Simulation summary

MgO(100) (Fm-3m)/Li3P(0001) (P63/mmc) / r2SCAN+rVV10 with HSE06 band edges / valence band offset E_v(MgO) − E_v(Li3P): -2.77 eV / conduction band offset E_c(MgO) − E_c(Li3P): 2.64 eV
LiRhO2(0001) (R-3m)/GaP(110) (F-43m) / r2SCAN+rVV10 with HSE06 band edges / valence band offset E_v(LiRhO2) − E_v(GaP): 0.575 eV / conduction band offset E_c(LiRhO2) − E_c(GaP): 1.75 eV